## aminated monoclinic HfO2(001), with 3.8 bridging NH2 and 3.8 bridging OH per nm², reaction Mo(CO)6 → Mo(CO)5* + CO, 1.06 nm² cell
ωB97M-V//r²SCAN+rVV10 results
remark: not checked against measurements; the slab has a lower form
reaction energy (from the separated reactants to the adsorbed products): 0.06 eV
reaction energy (from the separated reactants to the separated products): 0.28 eV
desorption energy of the gaseous product: 0.22 eV

## pristine (100) surface of TiN, reaction TiI4 → TiI3* + I* at a full inhibitor layer of aniline (bound by aniline → C6H6N* + ½ H2; 4.5 per nm²), simulation cell cross-section 1.78 nm²
rev-vdW-DF2//r²SCAN+rVV10 results
remark: not checked against measurements
reaction energy (from the separated reactants to the adsorbed products): 0.85 eV